## MgSc3Ru2 in P4/mmm
r2SCAN meta-GGA results
remark: without LO-TO splitting
highest-frequency Γ mode without LO–TO splitting: 309 cm⁻¹

## SrAgGe3 in I4mm, no. 107
SevenNet-0 (machine-learned potential) results
remark: without LO-TO splitting
highest-frequency Γ mode without LO–TO splitting: 194 cm⁻¹

## Ni2AgGe in P4/mmm
N12 results
remark: doubtful: it relaxed to a cell whose proportions differ from the given one's by over 8%; without LO-TO splitting
highest-frequency Γ mode without LO–TO splitting: 267 cm⁻¹

## Be3ZnSeTe3 in Pm, no. 6, (100) plane strained biaxially by +2%
PET-OMAD-S (machine-learned potential) results
remark: without LO-TO splitting
highest-frequency Γ mode without LO–TO splitting: 505 cm⁻¹

## FrRbK2OCl2 in I4mm, no. 107
r2SCAN+D3(BJ)-ATM results
remark: without LO-TO splitting
highest-frequency Γ mode without LO–TO splitting: 287 cm⁻¹

## CdZn4S5 in R3m
PET-OMAD-S (machine-learned potential) results
remark: without LO-TO splitting
highest-frequency Γ mode without LO–TO splitting: 347 cm⁻¹

## HfSnS2Te2 in P3m1, no. 156, +3% strain along the [11-20] axis, no transverse cell relaxation
r2SCAN+D3(BJ) results
remark: without LO-TO splitting
highest-frequency Γ mode without LO–TO splitting: 291 cm⁻¹

## PNSe in P3_2, no. 145
r2SCAN+D4 results
remark: without LO-TO splitting
highest-frequency Γ mode without LO–TO splitting: 1185 cm⁻¹

## YAuAg in Cmcm, no. 63
PET-OMat-S (machine-learned potential) results
remark: without LO-TO splitting
highest-frequency Γ mode without LO–TO splitting: 151 cm⁻¹

## SrSe in P6_3/mmc, no. 194
DFT (PBEsol) results
remark: without LO-TO splitting
highest-frequency Γ mode without LO–TO splitting: 183 cm⁻¹

## CdPbSSe in P-6m2
PET-MAD-S 1.6 (machine-learned potential) results
remark: without LO-TO splitting
highest-frequency Γ mode without LO–TO splitting: 243 cm⁻¹

## Ba2Sr2Pd in P4/mmm, no. 123
PET-OMat-S (machine-learned potential) results
remark: without LO-TO splitting
highest-frequency Γ mode without LO–TO splitting: 116 cm⁻¹

## Hg4CdSe2Te3 in Imm2, no. 44, (010) plane strained biaxially by -0.5%
PET-OMat-S (machine-learned potential) results
remark: without LO-TO splitting
highest-frequency Γ mode without LO–TO splitting: 158 cm⁻¹

## Sr2Zn2Al in Immm, no. 71
HSE12s results
remark: without LO-TO splitting
highest-frequency Γ mode without LO–TO splitting: 265 cm⁻¹

## LaMo2Si2C in P4/mmm, +1.6% uniaxial strain along [110]
HSE06 hybrid DFT results
remark: without LO-TO splitting
highest-frequency Γ mode without LO–TO splitting: 520 cm⁻¹

## In2GaF5 in I4mm, no. 107, uniaxial strain ∥ [110]: +1%
r2SCAN+rVV10 results
remark: without LO-TO splitting
highest-frequency Γ mode without LO–TO splitting: 589 cm⁻¹